DFT results

Crystal	Case	Functional	Remark	Energy referenced to the hexagonal bulk (P-3m1) and free H<sub>2</sub>O at 0 K [meV per cation]
free-standing (11-20) film of 8 cation layers cut from hexagonal (P-3m1) La<sub>2</sub>O<sub>3</sub>	indexed in a 3.9 × 3.9 × 6.1 Å basis, double-sided H<sub>2</sub>O adsorption, 4 per side per 41 Å² cell	LDA on r²SCAN+rVV10 geometries	not checked against measurements	-381.2